DFT-PBE run on HfZr₂N₃ in P2/m, monoclinic finished: average DOS within approximately ±0.4 eV of the Fermi level = 0.322 states/eV per atom
MACE-MPA-0 (machine-learned potential) run on SrPbSc₄O₈ in Amm2, orthorhombic finished: bulk modulus B0 = 129 GPa
SevenNet-l3i5 (machine-learned potential) run on Co₃Ni₃Sb₂ in P4mm, tetragonal, uniaxial strain ∥ [100]: +1% finished: cell volume per atom = 12.8 A^3/atom
PBE+D3(BJ) run on SnS2 in P42/mnm finished: formation enthalpy = -0.35 eV/atom; vs experiment: SnS2 (hexagonal, P-3m1): formation enthalpy = -153.6 kJ/mol, or -0.5307 eV/atom (298.15 K)
DFT-PBEsol run on LiSb₂ in Cmcm, orthorhombic, (100) in-plane biaxial strain of +1.5%, no out-of-plane cell relaxation finished: average DOS within approximately ±0.2 eV of the Fermi level = 0.352 states/eV per atom
DFT-r2SCAN run on NaI in Pm3̄m, cubic finished: calculated band-gap energy = 3.07 eV; vs experiment: NaI (phase not stated): band gap = 5.9 eV (single crystal, direct)
DFT-PBE run on Ge₂Sn in P3m1, trigonal, (0001) in-plane biaxial strain of -2.25% finished: unit-cell edge length a = 4.169 angstrom, cell length c = 21.47 angstrom, calculated density = 5.424 g/cc, average nearest-neighbor distance = 2.576 angstrom, smallest first-neighbour distance of germanium = 2.520 angstrom, largest Ge–ligand distance in the first coordination shell = 2.696 angstrom
DFT-PBEsol run on dyscrasite (Ag₃Sb) in Pmm2, orthorhombic, (001) in-plane biaxial strain of +1%, no out-of-plane cell relaxation finished: average nearest-neighbor distance = 2.917 angstrom, smallest first-neighbour distance of antimony = 2.954 angstrom, largest Sb–ligand distance in the first coordination shell = 3.184 angstrom
SCAN run on Hf₂TiS₃Se₃, 2D form, in-plane strain: +2%, biaxial (remark: doubtful) finished: ionization potential (IP) = 6.16 eV
LAK run on Ni₅AuSn₂ in Amm2, orthorhombic, uniaxial strain ∥ [010]: -3% finished: average DOS within approximately ±0.2 eV of the Fermi level = 0.514 states/eV per atom
DFT-PBE run on FeCoB₂ in Amm2, orthorhombic, uniaxial strain ∥ [100]: +2% finished: unit-cell edge length a = 3.062 angstrom, unit-cell parameter b = 2.838 angstrom, cell length c = 7.275 angstrom, calculated density = 7.167 g/cc, average nearest-neighbor distance = 1.973 angstrom, smallest first-neighbour distance of boron = 1.858 angstrom
MACE-MPA-0+D3(BJ) (machine-learned potential) run on Al₈Te₃Se₃S₂ in P3m1, trigonal finished: frequency of the lowest Γ-point optical mode (negative values denote imaginary frequencies) = 13.22 cm^-1